Simulation summary

Formula  Space group  System  Theory  Remark  Result
Cd2Sr(110) surface  #74  4.3 Å slab  HSE06  -  surface energy 0.64 J/m2
Pd5Fe4(100) surface  #139  8.0 Å slab  HSE12  doubtful: it includes the strain energy of another functional's geometry  surface energy 1.55 J/m2
ZnCdMgTe3(010) surface  #44  4.5 Å slab  r2SCAN  -  ionization energy 5.77 eV
CdI2-type SiS2  P-3m1  Ni substituting for Si, 1 in 9  HSE06  -  calculated widest gap near the Fermi level 1.779 eV; calculated gap between filled and empty levels 1.779 eV
ordered Mg1.5Zn1.5La  #160  neutral La_Mg (next to 4 La, 4 Mg and 6 Zn), 32-atom supercell  r2SCAN  -  mean outward shift of the defect site's first shell of neighbours 0.035 Å; largest shift of a host atom 0.150 Å
GaZn2AgS4(100) surface  #121  11.0 Å slab  PBEsol  -  electron affinity 4.73 eV
Ba3Fe3Si2TaO14  P321  -  r2SCAN  not the ground state  largest spin moment on one atom 3.875 μB
SrInBi2  P4/mmm  -  WC  -  density of states within about 0.4 eV of the Fermi level 0.476 states/eV per atom
Al5Ti4  #139  -  HISS  -  calculated band gap 0.00 eV
1T-palladium diselenide  #164  -  HSEsol  -  density of states within about 0.2 eV of the Fermi level 0.300 states/eV per atom; mean Fermi velocity 5.883 10⁵ m/s
AlCrIn2O6  #146  -  PBEsol  -  largest spin moment on one atom 2.495 μB
Sn4Pd2Sb(0001) surface  #166  9.5 Å slab  r2SCAN  -  surface energy 0.64 J/m2